Computed values

| Crystal | Case | Method | Remark | Result |
|---|---|---|---|---|
| an In dangling bond (backed by two As and one O) near the interface of Al2O3 on In-terminated InAs(001) | 0.7 Å into the InAs from interface 2, the lower cation-terminated (001) face of InAs against Al2O3, total charge 0, reaction: In• + H2O → In-OH + H | HISS | one path at one site in one model; the released atom ends up bonded, not free; an end point may not be fully relaxed; the products have a lower arrangement; not checked against measurements | energy of the transition state relative to the final state 0.08 eV |
| H-covered AlN(0001) surface | reaction InCH3(g) + H* → InH(CH3)* (insertion in a surface bond) at a surface Al atom, 75% H coverage of the top-layer atoms, lateral cell area 1.00 nm² | HSE06-D3(BJ)//r2SCAN+rVV10 | not checked against measurements; a lower path may exist; other bonds change too | ΔE‡_rev 1.75 eV |
| Ge(110) with H termination away from the reaction site | reaction GeH3SiH3(g) → GeH3* + SiH3* (dissociative adsorption) at two bonded surface atoms (bare Ge and bare Ge), slab model with a 1.36 nm² lateral cell | RPBE//r2SCAN+rVV10 | r2SCAN+rVV10 missed its lab check on barriers; a lower path may exist; other bonds change too; the product isn't quite the equation's | ΔE‡_rev 0.42 eV |
| clean (100) surface of ZrN | etch step *NH2 + *NH → *N + NH3(g) (NH3 forming from NH2 and a neighbouring NH; once the site has reacted with 3 HF), periodic surface cell, 1.36 nm² in area | r2SCAN+rVV10 | not checked against measurements; a higher saddle may lie on the way; its electronic state is in doubt; the initial surface may have a lower form; the saddle covers only a later part of the step; the saddle covers only part of the step | activation energy of the reverse reaction, measured from the adsorbed products 1.24 eV |
| ZrO2(-111) (monoclinic), fluorinated, 18.0 F per nm² | etch step HBr(g) → Br (on 1 Zr) + H (on 1 O), with the surface's Zr-F and Zr-F formed, and O-Zr and Zr-F parted (HBr splitting its H-Br bond, starting over Zr and O), simulation box with 1.33 nm² in-plane area | HSE06-D3(BJ)//r2SCAN+rVV10 | not checked against measurements; a higher saddle may lie on the way; a lower path may exist; the saddle covers only a later part of the step; the saddle covers only part of the step; the surface is metastable, as it has a lower form | backward activation energy E_a,b 0.14 eV |
| β-Ga2O3(010) (clean surface) | etch step *OH + *OH → *O + H2O(g) (H2O forming from OH and a neighbouring OH; once the site has reacted with 2 HF), simulation box with 1.37 nm² in-plane area | rev-vdW-DF2//r2SCAN+rVV10 | not checked against measurements; a higher saddle may lie on the way; the initial surface may have a lower form; the product is barely a minimum; the saddle covers only a later part of the step; the saddle covers only part of the step; the surface is metastable, as it has a lower form | activation energy of the reverse reaction starting from the adsorbed products 0.02 eV |
| Si DB backed by three Si atoms near the Si(001)/HfO2 interface | 0.6 Å into the Si from interface 1, the upper (001) face of Si against HfO2, total charge -1, reaction: Si-H + H in a bond of the channel → bare Si + H2 | HISS | one path at one site in one model; the products have a lower arrangement; the same calculation in HSE06 missed its lab check | energy of the transition state relative to the final state 0.84 eV; total-energy change from initial to final state 0.22 eV |
| amorphous SiO2 with 4.1 OH per nm² | etch step (*O)3Si(OH) + HF(g) → (*O)3SiF + H2O(g) (HF replacing OH, with a neighbouring group of the surface as the proton's relay), at a site where one Si atom starts bonded to O at 1.59, O at 1.61, O at 1.64, O at 1.65 Å, 1.45 nm² cell | RPBE//r2SCAN+rVV10 | r2SCAN+rVV10 missed its lab check on barriers; one patch of a glass that a learned potential made; one site of one small amorphous model; the surface is metastable, as it has a lower form | activation energy of the reverse reaction, measured from the adsorbed products 0.74 eV |